Calculated properties

| compound | symmetry | functional | mass per unit volume [g/cc] | atomisation energy per atom [eV atom⁻¹] |
|---|---|---|---|---|
| TlCdVO4 | R3 | r2SCAN meta-GGA | 5.35 | 4.59 |